Simulation summary

| Crystal | Symmetry | Functional | Lowest Γ-point phonon frequency excluding acoustic modes (imaginary reported as negative) [cm⁻¹] |
|---|---|---|---|
| TiIr2Al | I4/mmm, #139 | PET-OMat-S (machine-learned potential) | 113.3 |
| YSnN2 | R-3m, #166 | PET-OMat-S (machine-learned potential) | -37.85 |